Relaxed structures from a DFT study of interstitial Cu at the Al core of the 30° Shockley partial in AlSb (F-43m)

They can include metastable forms and reference structures, such as a clean host or a free molecule. Learned potentials proposed many of the starting structures, and made any amorphous part.

The defect in the dipole's cell (Al288CuSb288, charge +1), relaxed in r2SCAN:
577
Lattice="23.3494 -21.4254 1.0394 22.1577 21.4254 -0.9375 0 0 17.4789" pbc="T T T"
Sb 13.607 10.247 -0.394
Al 16.149 11.129 -0.261
Al 31.288 11.144 -0.325
Sb 18.727 6.687 -0.206
Sb 26.306 6.672 -0.167
Al 21.256 7.567 -0.169
Al 28.818 7.56 -0.224
Sb 21.225 10.241 -0.189
Sb 28.785 10.231 -0.235
Al 23.75 11.126 -0.182
Sb 16.177 13.813 -0.24
Al 18.717 14.699 -0.162
Al 26.268 14.69 -0.179
Sb 23.869 3.109 -0.079
Al 18.799 4.015 -0.131
Al 26.381 4.001 -0.1
Sb 23.75 13.801 -0.148
Sb 18.782 17.377 -0.076
Sb 26.293 17.366 -0.1
Al 21.324 18.283 -0.046
Sb 14.116 -0.485 0.14
Sb 21.492 -0.449 0.069
Al 24.004 0.438 0.054
Al 16.572 0.459 0.054
Al 21.645 -3.119 0.191
Al 14.139 -3.166 0.302
Al 29.266 -3.123 0.273
Sb 31.897 -7.575 0.433
Sb 34.442 -3.953 0.446
Al 11.68 -6.863 0.501
Al 34.43 -6.652 0.539
Sb 11.708 -4.234 0.509
Sb 9.131 -7.628 0.644
Al 6.638 -3.149 0.771
Al 36.985 -3.084 0.863
Sb 6.691 -0.456 0.93
Al 4.242 0.487 1.04
Sb 44.89 -0.461 1.157
Sb 36.982 -0.384 1.172
Al 42.397 0.456 1.216
Sb 4.605 3.143 1.318
Al 7.174 4.011 1.395
Sb 7.233 6.69 1.498
Al 37.563 4.111 1.604
Sb 37.613 6.765 1.65
Al 9.786 7.544 1.707
Sb 12.439 3.074 1.83
Sb 35.061 3.278 1.837
Al 32.58 7.625 1.815
Sb 32.564 10.284 1.835
Al 12.34 11.162 1.769
Sb 14.909 6.682 1.874
Sb 17.426 10.248 1.936
Sb 10.432 -0.667 1.998
Al 14.967 4.005 1.959
Al 30.148 4.011 2.034
Sb 22.523 6.675 2.025
Sb 30.089 6.684 1.953
Al 17.445 7.57 1.965
Al 25.043 7.56 2.018
Sb 25.008 10.233 2
Al 19.959 11.132 1.994
Al 27.526 11.117 1.958
Sb 19.972 13.81 2.026
Sb 27.516 13.788 1.988
Al 22.501 14.699 2.047
Sb 20.075 3.117 2.077
Sb 27.648 3.109 2.09
Al 22.597 4.002 2.094
Sb 22.553 17.376 2.133
Al 25.078 18.282 2.113
Sb 25.301 -0.457 2.238
Sb 32.696 -0.468 2.179
Al 27.809 0.439 2.211
Sb 17.732 -0.446 2.299
Al 12.819 0.449 2.258
Al 20.24 0.45 2.254
Sb 20.405 -18.292 2.388
Al 22.925 -17.384 2.353
Sb 22.989 -14.71 2.44
Sb 22.926 -4.011 2.384
Al 17.876 -3.118 2.409
Al 25.447 -3.127 2.394
Al 17.971 -13.792 2.501
Al 25.518 -13.821 2.453
Sb 17.974 -11.124 2.532
Sb 25.541 -11.145 2.486
Al 28.074 -10.263 2.536
Al 20.492 -10.241 2.485
Sb 20.468 -7.569 2.469
Sb 28.064 -7.585 2.509
Al 22.988 -6.684 2.455
Sb 15.375 -4.027 2.502
Sb 30.552 -4.02 2.5
Al 15.417 -6.701 2.551
Al 30.595 -6.698 2.594
Al 10.395 -3.281 2.62
Al 33.075 -3.095 2.558
Sb 33.161 -11.184 2.697
Al 12.93 -10.28 2.676
Sb 12.917 -7.619 2.711
Al 34.966 0.758 2.688
Sb 35.709 -7.566 2.753
Al 7.869 -6.754 2.843
Sb 7.881 -4.09 2.905
Al 38.251 -6.689 2.962
Sb 38.303 -3.998 3.035
Al 8.156 0.458 3.001
Al 40.867 -3.133 3.144
Sb 3.072 -0.46 3.233
Sb 41.064 -0.452 3.338
Al 0.581 0.462 3.289
Al 38.567 0.472 3.391
Sb 8.498 3.083 3.564
Sb 38.787 3.14 3.734
Al 11.076 3.91 3.947
Sb 11.072 6.614 3.922
Al 36.359 7.625 3.861
Al 33.854 4.196 4.037
Sb 33.822 6.831 4.009
Al 13.607 7.55 4.035
Sb 13.608 10.246 3.978
Al 31.304 11.143 4.042
Al 28.827 7.572 4.143
Sb 28.793 10.243 4.133
Al 16.144 11.144 4.104
Sb 16.162 13.834 4.123
Sb 16.256 3.115 4.186
Sb 31.42 3.109 4.204
Al 18.792 4.003 4.244
Sb 18.723 6.678 4.165
Sb 26.316 6.675 4.201
Al 21.253 7.563 4.203
Sb 21.227 10.239 4.181
Al 23.753 11.127 4.189
Sb 23.761 13.805 4.22
Al 18.704 14.708 4.207
Al 26.283 14.698 4.19
Sb 23.873 3.111 4.289
Al 26.383 4.002 4.268
Sb 18.758 17.388 4.294
Sb 26.336 17.378 4.267
Al 21.297 18.286 4.324
Sb 21.537 -0.45 4.429
Sb 29.005 -0.463 4.446
Al 24.04 0.442 4.415
Al 31.497 0.414 4.391
Sb 24.163 -18.287 4.532
Al 16.411 0.452 4.453
Al 19.147 -17.386 4.582
Al 26.701 -17.383 4.55
Sb 26.777 -14.708 4.641
Al 21.729 -13.815 4.631
Sb 24.252 -7.578 4.649
Sb 19.149 -4.014 4.591
Sb 26.723 -4.025 4.602
Al 21.659 -3.121 4.561
Al 29.246 -3.127 4.65
Sb 13.88 -0.466 4.567
Sb 19.208 -14.709 4.668
Al 29.317 -13.825 4.712
Sb 21.745 -11.14 4.667
Sb 29.354 -11.143 4.734
Al 24.271 -10.253 4.667
Al 16.717 -10.246 4.73
Sb 16.695 -7.578 4.721
Al 19.207 -6.685 4.656
Al 26.781 -6.699 4.68
Al 14.097 -3.136 4.677
Sb 14.21 -11.148 4.828
Sb 31.908 -7.563 4.801
Sb 34.471 -3.914 4.797
Al 31.894 -10.258 4.856
Al 11.621 -6.69 4.879
Al 34.441 -6.623 4.9
Sb 11.587 -3.993 4.893
Sb 9.126 -7.615 5.013
Al 6.704 -3.156 5.136
Al 37.052 -3.103 5.234
Sb 6.968 -0.473 5.241
Al 35.086 0.727 5.295
Al 4.439 0.456 5.371
Sb 44.78 -0.454 5.532
Sb 37.42 -0.465 5.629
Al 42.276 0.461 5.591
Sb 4.636 3.128 5.677
Al 7.193 4.003 5.745
Sb 7.245 6.685 5.855
Al 37.594 4.103 5.954
Sb 37.625 6.76 6.022
Al 9.792 7.546 6.069
Al 12.339 11.17 6.136
Sb 12.398 3.049 6.223
Sb 35.111 3.248 6.16
Sb 14.897 6.664 6.248
Al 32.571 7.64 6.221
Sb 32.561 10.295 6.222
Al 14.945 3.981 6.338
Sb 30.084 6.688 6.324
Al 17.435 7.562 6.332
Sb 17.421 10.244 6.297
Al 27.526 11.111 6.331
Sb 20.085 3.118 6.446
Al 30.141 4.014 6.367
Sb 22.528 6.674 6.394
Al 25.048 7.557 6.386
Sb 25.009 10.23 6.37
Al 19.956 11.13 6.359
Sb 19.972 13.809 6.386
Sb 27.511 13.781 6.365
Al 22.502 14.701 6.408
Sb 32.949 -0.397 6.527
Sb 27.642 3.11 6.462
Al 22.605 4.001 6.466
Sb 22.558 17.379 6.487
Al 25.083 18.289 6.464
Sb 17.765 -0.451 6.603
Sb 25.268 -0.461 6.634
Al 20.267 0.45 6.592
Al 27.764 0.439 6.617
Al 22.903 -17.385 6.722
Sb 20.374 -18.291 6.755
Sb 22.981 -14.709 6.809
Al 25.51 -13.813 6.823
Sb 20.465 -7.569 6.846
Al 22.985 -6.686 6.829
Sb 15.378 -4.032 6.843
Sb 22.922 -4.014 6.762
Al 17.879 -3.122 6.764
Al 25.441 -3.13 6.769
Al 12.664 0.431 6.809
Al 17.977 -13.791 6.87
Sb 17.975 -11.123 6.907
Sb 25.542 -11.137 6.855
Al 28.077 -10.254 6.908
Al 20.493 -10.241 6.858
Sb 28.076 -7.573 6.878
Al 15.424 -6.704 6.907
Sb 30.582 -3.994 6.86
Al 33.111 -3.052 6.908
Al 12.93 -10.282 7.012
Sb 12.921 -7.623 7.006
Al 30.61 -6.678 6.959
Sb 33.163 -11.183 7.064
Sb 35.705 -7.557 7.12
Al 7.864 -6.767 7.223
Al 10.369 -3.277 7.196
Al 38.251 -6.696 7.349
Sb 7.859 -4.106 7.312
Sb 38.299 -4.01 7.442
Al 40.86 -3.131 7.534
Sb 3.103 -0.45 7.518
Al 0.601 0.464 7.592
Al 7.997 0.487 7.556
Sb 10.366 -0.66 7.811
Sb 41.055 -0.453 7.794
Al 38.563 0.494 7.884
Sb 8.46 3.114 7.955
Sb 38.787 3.16 8.12
Al 36.359 7.633 8.226
Al 11.053 3.926 8.329
Sb 11.062 6.625 8.294
Sb 13.607 10.249 8.344
Al 33.857 4.075 8.371
Sb 33.851 6.742 8.367
Al 13.601 7.554 8.404
Al 31.29 11.141 8.42
Sb 18.727 6.688 8.531
Al 28.823 7.556 8.52
Sb 21.224 10.243 8.549
Sb 28.787 10.227 8.507
Al 16.15 11.13 8.473
Sb 16.178 13.813 8.491
Sb 16.276 3.116 8.551
Sb 31.389 3.139 8.562
Al 18.8 4.016 8.608
Al 26.389 3.998 8.646
Sb 26.31 6.67 8.576
Al 21.256 7.568 8.57
Al 23.749 11.127 8.557
Sb 23.747 13.803 8.589
Al 18.717 14.7 8.575
Al 26.266 14.692 8.559
Sb 26.29 17.367 8.638
Al 31.597 0.479 8.669
Sb 23.876 3.108 8.666
Sb 18.784 17.379 8.659
Al 21.324 18.285 8.692
Sb 29.099 -0.453 8.779
Sb 21.501 -0.447 8.817
Al 24.017 0.438 8.81
Al 16.572 0.459 8.794
Sb 24.167 -18.287 8.887
Al 26.706 -17.387 8.903
Al 21.648 -3.118 8.934
Sb 14.116 -0.485 8.88
Al 19.148 -17.379 8.963
Sb 19.212 -14.704 9.041
Sb 26.779 -14.711 9
Al 21.732 -13.813 9.004
Sb 21.752 -11.137 9.037
Al 24.276 -10.249 9.038
Sb 24.262 -7.574 9.018
Al 19.195 -6.681 9.029
Al 26.79 -6.69 9.048
Sb 19.133 -4.008 8.964
Sb 26.738 -4.015 8.969
Al 14.139 -3.166 9.042
Al 29.266 -3.121 9.01
Al 29.322 -13.836 9.074
Sb 29.355 -11.15 9.101
Al 16.706 -10.245 9.1
Sb 16.679 -7.573 9.095
Sb 14.188 -11.126 9.198
Al 31.894 -10.261 9.224
Sb 31.906 -7.565 9.169
Al 11.681 -6.863 9.241
Sb 11.708 -4.234 9.249
Sb 34.457 -3.916 9.167
Al 34.437 -6.624 9.271
Sb 9.132 -7.63 9.386
Al 6.636 -3.149 9.509
Al 37.02 -3.082 9.625
Sb 6.685 -0.456 9.666
Al 4.234 0.488 9.774
Sb 44.893 -0.459 9.891
Al 42.4 0.457 9.946
Sb 37.209 -0.41 10.03
Sb 4.602 3.143 10.055
Al 7.172 4.011 10.133
Sb 7.233 6.691 10.237
Al 37.584 4.102 10.339
Sb 37.621 6.759 10.389
Al 9.785 7.545 10.446
Al 12.339 11.165 10.505
Sb 12.438 3.075 10.569
Sb 35.077 3.281 10.573
Sb 14.908 6.682 10.612
Al 32.587 7.62 10.563
Sb 32.567 10.28 10.581
Sb 10.429 -0.666 10.735
Al 14.966 4.005 10.698
Sb 30.097 6.679 10.699
Al 17.444 7.57 10.703
Sb 17.425 10.248 10.673
Sb 25.007 10.234 10.739
Al 19.958 11.132 10.732
Al 27.525 11.118 10.697
Sb 27.515 13.789 10.727
Sb 20.075 3.119 10.817
Sb 27.664 3.107 10.837
Al 22.597 4.004 10.834
Al 30.166 4.004 10.775
Sb 22.522 6.676 10.764
Al 25.043 7.561 10.757
Sb 19.972 13.81 10.764
Al 22.5 14.701 10.785
Sb 32.744 -0.461 10.92
Sb 22.552 17.377 10.872
Al 25.077 18.284 10.852
Sb 25.336 -0.452 10.993
Sb 17.731 -0.446 11.039
Al 12.816 0.449 10.997
Al 27.856 0.438 10.976
Al 20.239 0.451 10.995
Sb 20.4 -18.29 11.121
Al 22.921 -17.384 11.089
Sb 22.933 -4.008 11.125
Al 17.876 -3.118 11.149
Al 25.455 -3.124 11.136
Sb 22.99 -14.709 11.177
Al 17.976 -13.792 11.24
Al 25.518 -13.82 11.191
Sb 25.543 -11.143 11.225
Al 20.494 -10.239 11.224
Sb 20.471 -7.567 11.209
Sb 28.068 -7.582 11.248
Al 22.992 -6.681 11.195
Sb 15.375 -4.027 11.242
Sb 30.561 -4.015 11.235
Al 35.076 0.713 11.235
Sb 17.977 -11.124 11.272
Al 28.076 -10.26 11.275
Al 15.418 -6.7 11.291
Al 30.601 -6.694 11.33
Al 33.087 -3.095 11.288
Sb 33.16 -11.183 11.435
Al 12.932 -10.28 11.416
Al 10.393 -3.28 11.359
Sb 12.918 -7.619 11.452
Sb 35.71 -7.561 11.486
Al 7.867 -6.753 11.582
Sb 7.879 -4.089 11.644
Al 38.261 -6.714 11.706
Al 8.152 0.459 11.738
Sb 38.326 -4.032 11.779
Al 40.884 -3.141 11.892
Sb 3.072 -0.459 11.972
Al 0.581 0.462 12.029
Sb 41.147 -0.467 12.113
Al 38.673 0.461 12.138
Sb 8.496 3.083 12.302
Sb 38.808 3.136 12.478
Al 36.37 7.624 12.598
Al 11.074 3.909 12.686
Sb 11.07 6.613 12.66
Sb 13.607 10.244 12.715
Al 33.886 4.178 12.79
Sb 33.839 6.817 12.755
Al 13.606 7.549 12.773
Al 16.147 11.133 12.847
Al 31.303 11.144 12.781
Sb 16.254 3.115 12.924
Sb 18.72 6.679 12.904
Sb 26.315 6.676 12.939
Al 21.25 7.564 12.941
Al 28.826 7.573 12.881
Sb 21.225 10.24 12.919
Sb 28.792 10.244 12.872
Al 23.751 11.129 12.927
Sb 16.168 13.818 12.871
Al 26.282 14.699 12.929
Sb 23.875 3.112 13.028
Sb 31.447 3.117 12.96
Al 18.789 4.004 12.982
Al 26.384 4.004 13.006
Sb 23.76 13.806 12.958
Al 18.708 14.699 12.951
Sb 18.764 17.379 13.043
Sb 26.335 17.379 13.006
Al 21.303 18.283 13.07
Sb 21.54 -0.449 13.167
Sb 29.106 -0.448 13.214
Al 24.044 0.443 13.152
Al 31.627 0.435 13.177
Al 16.407 0.452 13.191
Sb 24.161 -18.286 13.269
Al 19.161 -17.382 13.325
Al 26.699 -17.383 13.288
Sb 19.15 -4.013 13.33
Sb 26.739 -4.014 13.343
Al 21.66 -3.12 13.3
Sb 13.876 -0.466 13.306
Sb 19.216 -14.706 13.408
Sb 26.776 -14.708 13.38
Al 21.735 -13.812 13.371
Sb 21.75 -11.136 13.406
Al 24.276 -10.248 13.406
Sb 24.26 -7.572 13.388
Al 19.208 -6.684 13.395
Al 26.79 -6.69 13.419
Al 14.095 -3.136 13.415
Al 29.267 -3.12 13.392
Al 29.317 -13.825 13.452
Sb 29.354 -11.142 13.473
Al 16.72 -10.245 13.469
Sb 16.696 -7.577 13.46
Sb 31.908 -7.564 13.539
Sb 34.466 -3.922 13.537
Sb 14.214 -11.149 13.567
Al 31.895 -10.26 13.595
Al 11.62 -6.689 13.617
Al 34.443 -6.633 13.639
Sb 11.586 -3.993 13.632
Sb 9.125 -7.614 13.752
Al 35.176 0.751 13.848
Al 6.703 -3.154 13.875
Al 37.053 -3.165 13.969
Sb 6.968 -0.472 13.98
Al 4.439 0.456 14.111
Sb 44.809 -0.459 14.289
Sb 37.525 -0.531 14.361
Al 42.314 0.46 14.36
Sb 4.634 3.128 14.416
Al 7.192 4.002 14.484
Sb 7.244 6.684 14.594
Al 37.629 4.109 14.697
Sb 37.632 6.763 14.764
Al 9.791 7.543 14.808
Sb 35.155 3.219 14.931
Al 12.338 11.162 14.875
Sb 12.397 3.049 14.961
Sb 14.896 6.664 14.987
Al 32.574 7.637 14.956
Sb 17.422 10.24 15.042
Sb 32.562 10.293 14.959
Al 14.944 3.981 15.077
Al 30.138 4.019 15.108
Sb 22.525 6.675 15.132
Sb 30.084 6.692 15.061
Al 17.435 7.559 15.074
Al 25.045 7.559 15.123
Sb 25.007 10.231 15.108
Al 19.956 11.126 15.101
Al 27.524 11.113 15.068
Sb 19.975 13.805 15.13
Sb 27.51 13.783 15.103
Sb 20.081 3.118 15.183
Sb 27.641 3.111 15.198
Al 22.601 4.003 15.201
Al 22.504 14.698 15.15
Sb 22.561 17.376 15.231
Al 25.086 18.288 15.207
Sb 17.761 -0.452 15.34
Al 27.776 0.44 15.344
Al 20.261 0.45 15.326
Sb 25.278 -0.459 15.365
Sb 33.123 -0.389 15.394
Sb 20.385 -18.289 15.5
Al 22.911 -17.383 15.465
Sb 22.985 -14.707 15.549
Sb 22.925 -4.012 15.5
Al 17.878 -3.122 15.502
Al 25.445 -3.128 15.506
Al 12.664 0.431 15.549
Al 17.985 -13.789 15.61
Al 25.513 -13.811 15.563
Sb 17.978 -11.121 15.647
Sb 25.545 -11.133 15.594
Al 20.496 -10.239 15.597
Al 28.08 -10.25 15.647
Sb 20.467 -7.567 15.585
Sb 28.082 -7.567 15.618
Al 15.423 -6.704 15.645
Al 22.988 -6.684 15.568
Sb 15.377 -4.032 15.582
Sb 30.596 -3.984 15.604
Al 12.93 -10.282 15.749
Sb 12.92 -7.622 15.744
Al 30.618 -6.673 15.7
Al 33.138 -3.073 15.675
Sb 33.161 -11.186 15.803
Sb 35.703 -7.565 15.861
Al 10.369 -3.276 15.935
Al 7.863 -6.764 15.962
Al 38.251 -6.713 16.093
Sb 7.859 -4.104 16.051
Sb 38.298 -4.029 16.188
Cu 35.785 0.267 16.224
Al 40.859 -3.139 16.277
Sb 3.115 -0.452 16.264
Al 0.617 0.462 16.346
Al 7.998 0.487 16.296
Sb 41.055 -0.46 16.547
Sb 10.367 -0.66 16.552
Al 38.568 0.511 16.628
Sb 8.46 3.114 16.694
Sb 38.8 3.171 16.875
Sb 11.062 6.624 17.034
Al 36.356 7.635 16.964
Al 11.053 3.925 17.069
Al 33.85 4.068 17.121
Sb 33.85 6.736 17.1
Al 13.601 7.552 17.145
Sb 16.276 3.116 17.29
Sb 31.38 3.142 17.3
Al 31.583 0.485 17.43
Sb 29.089 -0.455 17.511
Sb 24.172 -18.288 17.631
Al 26.71 -17.387 17.645
Al 19.164 -17.376 17.709
Sb 26.78 -14.712 17.74
Al 21.735 -13.811 17.744
Sb 19.131 -4.009 17.701
Sb 26.738 -4.015 17.708
Sb 19.214 -14.702 17.784
Al 29.322 -13.839 17.814
Sb 29.352 -11.154 17.841
Sb 21.753 -11.136 17.777
Al 16.705 -10.245 17.839
Al 24.277 -10.249 17.778
Sb 16.678 -7.574 17.833
Sb 24.262 -7.574 17.757
Al 19.194 -6.682 17.767
Al 26.79 -6.69 17.787
Sb 14.186 -11.125 17.935
Al 31.89 -10.269 17.964
